Simulation summary

Formula & Space group & Functional & Volume [Å³ per atom] \\
\hline
Pb$_{2}$BiNbO$_{6}$ & P4/mmm & MACE-MPA-0 (machine-learned potential) & 15.7 \\